Simulation summary

r2SCAN+U gives Ce2O4Rb in Cmcm, no. 63 a nearest-neighbour Ce–O distance of 2.19 Å and a nearest-neighbour Rb–O distance of 2.85 Å.
DFT-r2SCAN predicts that Mg4Pd15Y in P4/mmm, no. 123 has a nearest-neighbour Mg–Pd distance of 2.76 Å, a shortest Pd–Pd bond length of 2.76 Å and a nearest-neighbour Y–Pd distance of 2.83 Å.
DFT-r2SCAN predicts that VCo6Zn5 in Cmmm has a nearest-neighbour V–Co distance of 2.45 Å and a nearest-neighbour Co–Zn distance of 2.46 Å.
DFT-r2SCAN predicts that Al5Mg2 in C2/c, no. 15 has a shortest Al–Al bond length of 2.82 Å and a nearest-neighbour Mg–Al distance of 2.89 Å.
r2SCAN+rVV10 predicts that K4Sr2SnP4 in Cc has a nearest-neighbour Sn–P distance of 2.51 Å, a nearest-neighbour Sr–P distance of 3.07 Å and a nearest-neighbour K–P distance of 3.13 Å.
DFT-r2SCAN predicts that MnPd12Bi3 in P4/mmm has a nearest-neighbour Mn–Pd distance of 2.76 Å, a shortest Pd–Pd bond length of 2.76 Å and a nearest-neighbour Pd–Bi distance of 2.82 Å.
r2SCAN+rVV10 gives GeTe5Tl2 in P4/mbm, no. 127 a nearest-neighbour Ge–Te distance of 2.60 Å, a shortest Te–Te bond length of 2.93 Å and a nearest-neighbour Tl–Te distance of 3.40 Å.
r2SCAN+rVV10 predicts that Rb2NaTl3I6 in C2/m has a nearest-neighbour Na–I distance of 3.27 Å, a nearest-neighbour Tl–I distance of 3.45 Å and a nearest-neighbour Rb–I distance of 3.57 Å.
DFT-r2SCAN gives GaSr2 in C2/m, no. 12 a shortest Ga–Ga bond length of 2.62 Å and a nearest-neighbour Sr–Ga distance of 3.33 Å.
DFT-r2SCAN gives Ba2MnPd4As3 in P-4m2 a nearest-neighbour Mn–Pd distance of 2.59 Å, a nearest-neighbour Pd–As distance of 2.59 Å and a nearest-neighbour Ba–Pd distance of 3.40 Å.
DFT-r2SCAN gives Na2Cu2Se3 in C2/m a nearest-neighbour Cu–Se distance of 2.42 Å and a nearest-neighbour Na–Se distance of 2.88 Å.
DFT-r2SCAN gives Ca2GeSi2 in C2/m, no. 12 a shortest Si–Si bond length of 2.33 Å, a nearest-neighbour Ge–Si distance of 2.46 Å, a nearest-neighbour Ca–Si distance of 2.91 Å and a nearest-neighbour Ca–Ge distance of 2.96 Å.
DFT-r2SCAN gives Rh5Sn3 in Pbam a nearest-neighbour Rh–Sn distance of 2.61 Å.
r2SCAN+rVV10 predicts that Br7Cs4In in C2, no. 5 has a nearest-neighbour In–Br distance of 2.52 Å and a nearest-neighbour Cs–Br distance of 3.44 Å.
DFT-r2SCAN gives Ba3Cu2Pd2 in C2/m, no. 12 a shortest Cu–Cu bond length of 2.51 Å, a nearest-neighbour Pd–Cu distance of 2.59 Å and a nearest-neighbour Ba–Cu distance of 3.21 Å.
r2SCAN+rVV10 gives C18H36La2O18S6 in P-1, no. 2 a nearest-neighbour H–O distance of 0.98 Å, a nearest-neighbour H–C distance of 1.09 Å, a nearest-neighbour C–O distance of 1.25 Å, a nearest-neighbour C–S distance of 1.81 Å and a nearest-neighbour La–O distance of 2.47 Å.
r2SCAN+rVV10 predicts that C22H16N2O in P1 has a nearest-neighbour C–H distance of 1.08 Å, a nearest-neighbour C–O distance of 1.22 Å, a shortest C–C bond length of 1.33 Å and a nearest-neighbour C–N distance of 1.39 Å.
r2SCAN+rVV10 predicts that (NH4)2Mg3(HPO4)4·8H2O in P-1 has a nearest-neighbour H–O distance of 0.98 Å, a nearest-neighbour N–H distance of 1.03 Å, a nearest-neighbour P–O distance of 1.50 Å and a nearest-neighbour Mg–O distance of 1.98 Å.
DFT-r2SCAN predicts that CsBrF6 in R-3 has a nearest-neighbour Br–F distance of 1.88 Å and a nearest-neighbour Cs–F distance of 3.13 Å.
r2SCAN+U+rVV10 gives FeRu2(CO)6Cl6·8H2O in P-1, no. 2 a nearest-neighbour H–O distance of 0.96 Å, a nearest-neighbour C–O distance of 1.14 Å, a nearest-neighbour Ru–C distance of 1.87 Å, a nearest-neighbour Fe–O distance of 2.10 Å, a nearest-neighbour H–Cl distance of 2.16 Å and a nearest-neighbour Ru–Cl distance of 2.42 Å.
DFT-r2SCAN gives MgNi4Al3 in R-3m a nearest-neighbour Ni–Al distance of 2.44 Å and a nearest-neighbour Mg–Ni distance of 2.53 Å.
DFT-r2SCAN predicts that AgTiMoO6 in P1 has a nearest-neighbour Mo–O distance of 1.77 Å, a nearest-neighbour Ti–O distance of 1.83 Å and a nearest-neighbour Ag–O distance of 2.14 Å.
r2SCAN+U predicts that CrO6V2 in C2/m, no. 12 has a nearest-neighbour V–O distance of 1.72 Å and a nearest-neighbour Cr–O distance of 1.96 Å.
DFT-r2SCAN gives B6Ba3Rh8 in Fmmm, no. 69 a nearest-neighbour Rh–B distance of 2.16 Å, a nearest-neighbour Ba–B distance of 3.09 Å and a shortest Ba–Ba bond length of 3.18 Å.
r2SCAN+rVV10 predicts that Pm2S6Tl2U in C2/m, no. 12 has a nearest-neighbour U–S distance of 2.71 Å, a nearest-neighbour Pm–S distance of 2.80 Å and a nearest-neighbour Tl–S distance of 3.21 Å.
DFT-r2SCAN gives RuSc6Zn5 in Cmmm, no. 65 a nearest-neighbour Sc–Ru distance of 2.79 Å and a nearest-neighbour Sc–Zn distance of 2.83 Å.
DFT-r2SCAN gives CrPt2Ta in P4/mmm, no. 123 a shortest Pt–Pt bond length of 2.77 Å and a nearest-neighbour Ta–Cr distance of 2.77 Å.
DFT-r2SCAN gives Ni2PTa in Pnma, no. 62 a nearest-neighbour Ni–P distance of 2.23 Å and a nearest-neighbour Ta–P distance of 2.55 Å.
DFT-r2SCAN gives AgCu3Se3 in R-3 a nearest-neighbour Cu–Se distance of 2.43 Å and a nearest-neighbour Ag–Se distance of 2.83 Å.
DFT-r2SCAN gives Mo2MnFe5B2 in P4/mbm a nearest-neighbour Fe–B distance of 2.09 Å, a nearest-neighbour Mo–B distance of 2.42 Å and a nearest-neighbour Mn–Fe distance of 2.44 Å.
DFT-r2SCAN predicts that IrPt6Rh in C2/m, no. 12 has a nearest-neighbour Ir–Pt distance of 2.76 Å, a shortest Pt–Pt bond length of 2.76 Å and a nearest-neighbour Rh–Pt distance of 2.77 Å.
DFT-r2SCAN predicts that As3Hf2Si in P-4m2, no. 115 has a nearest-neighbour Si–As distance of 2.58 Å and a nearest-neighbour Hf–As distance of 2.76 Å.